At the ωB97M-V//r2SCAN+rVV10 level, tetrakis(dimethylamido)hafnium adsorbed on a full inhibitor layer of 1,3-dimethylimidazol-2-ylidene (bound by IMe + H* → C5H9N2*; 0.8 per nm²) on amorphous HfO2 with 6.7×10¹⁴ OH/cm² (supercell area of 1.19 nm²) (remark: not checked against measurements; crowded by its periodic images; one patch of a glass that a learned potential made) shows a molecular adsorption energy (negative if bound) of -2.40 eV.
At the harmonic transition-state theory on optB88-vdW//rev-vdW-DF2 level, the reaction Ru(EtCp)(dmpd)* → Ru(EtCp)* + dmpd* on Ru(0001) precovered with 1.3 dmpd per nm² (1.59 nm² cell, dmpd: 2,4-dimethylpentadienyl) (remark: the same calculation in rev-vdW-DF2 missed its lab check on clean surfaces' barriers; only an estimate, as no saddle converged; may be too fast, as any rise to the separated fragments isn't counted) shows a log10 of the forward rate constant in s⁻¹ (200 °C) of 0.6, a log10 of the forward rate constant in s⁻¹ (300 °C) of 2.5 and a log10 of the forward rate constant in s⁻¹ (400 °C) of 3.8.
At the B2GP-PLYP-D3(BJ)//ωB97X-D3(BJ) level, the gas-phase ion-pair formation e⁻ + Ru(allyl)Cl(CO) → RuCl(CO)⁻ + allyl⁺ + e⁻ (remark: not checked against measurements) shows a thermochemical threshold energy at 0 K of 8.96 eV.
According to PBE0-D3(BJ)/SMD//B3LYP-D4, the aqueous cleavage of the B-N bond of B(OH)2-NHB(NH2)2 (a cluster model of boron nitride) by OH⁻ (associative attack at 1 molar etchant, with 3 more water molecules included explicitly) (remark: this method missed its lab check) has a Gibbs energy barrier at 25 °C (largest rise from the reactants or any minimum reached first) of 63.0 kJ/mol and a log10 of the Eyring rate per bond in s⁻¹ (25 °C, 1 mol/L of etchant) of 1.8.